First-principles data

DFT (r2SCAN) gives the 12 O atoms (those within 4 Å of the defect) at an O vacancy (charge +2; the missing O was bonded to 3 In and 1 Zn; nearest metals In at 2.2 Å, In at 2.4 Å, Zn at 2.5 Å, In at 2.5 Å and Zn at 3.1 Å) in a-InGaZnO<sub>4</sub> (remark: not checked against measurements; a learned potential made the glass; without the cell's charged background, about 0.2 eV higher per unit of positive charge) an average O 1s XPS binding-energy shift (initial-state approximation, referenced to the same atoms without the defect) of 0.43 eV.